| Formula | Space group | Case | Theory | Remark | Electron effective mass [m_e] |
|---|---|---|---|---|---|
| ZnMgPN3 | Cm | SL with (m, n) = (1, 1) | mBJ | - | 0.39 |
| chalcopyrite AgInS2 | I-42d | - | HSE | - | 0.16 |
| Ba2AlGaSn2H2 | P3m1 | 2 + 2 superlattice | HSE | - | 0.30 |
| RhCsS2 | R-3m | - | HISS | - | 0.39 |
| AlInCu2S2Te2 | P1 | - | GGA-PBEsol | - | 0.11 |
| Cs2AuCuSe2 | C2/m | - | r2SCAN+D4 | - | 0.38 |
| chalcopyrite SnZnP2 | I-42d | - | GGA-PBEsol | - | 0.07 |
| Cu3KCsRbP2 | R3m | SL with (m, n) = (1, 1) | GGA-PBEsol | - | 0.45 |
| GaAlTeSSe | Cc | SL with (m, n) = (1, 1) | r²SCAN | doubtful | 0.56 |
| MgSrBa2Se4 | P2/m | - | GLLB-SC | - | 0.45 |
| TiHfS4 | P-3m1 | SL with (m, n) = (1, 1) | DFT-LDA | doubtful: the gap is so narrow that the bands may be inverted | 0.71 |
| BiSbNb2O8 | Cm | SL with (m, n) = (1, 1) | GGA-PBEsol | - | 1.04 |
| zinc-blende GeC | F-43m | - | r²SCAN | - | 0.32 |
| chalcopyrite ZnSiAs2 | I-42d | - | GGA-PBEsol | doubtful | 0.34 |
| LaYAl2O6 | P4/mmm | 1 + 1 superlattice | HSE | - | 0.46 |
| Cu2C2N2SeS | Pc | 2 + 2 superlattice | GGA-PBEsol | doubtful | 0.54 |